DFT results

[LAK ΔSCF on r²SCAN geometries] Ga2O3 in the amorphous phase, Ga atom (neighbours O at 1.83, 1.86, 1.88 and 1.95 Å; nearest metal Ga at 3.00 Å; 1.92 Å from the defect) at an O vacancy (charge +2; the missing O was bonded to 4 Ga; nearest metals Ga at 1.9 Å, Ga at 2.1 Å, Ga at 2.4 Å, Ga at 2.6 Å and Ga at 3.1 Å) (remark: not checked against measurements; a learned potential made the glass; without the cell's charged background, about 0.2 eV higher per unit of positive charge): Ga 2p core-level binding energy shift relative to the Ga average in the defect-free film = 0.43 eV
[HSE06 ΔSCF on r²SCAN geometries] amorphous phase of InGaZnO4 (3 K/ps quench), Ga atom (neighbours O at 1.90, 1.91, 1.95 and 2.04 Å; H at 1.58 Å; nearest metal Ga at 2.81 Å; 1.58 Å from the defect) at interstitial H (charge -1; as H on metal; nearest metals Ga at 1.6 Å, Zn at 2.0 Å, Zn at 2.4 Å, Ga at 3.1 Å and Zn at 3.1 Å) (remark: not checked against measurements; a learned potential made the glass; usually not the lowest form at this charge; without the cell's charged background, about 0.2 eV higher per unit of positive charge): Ga 2p core-level binding energy shift relative to the Ga average in the defect-free film = -0.38 eV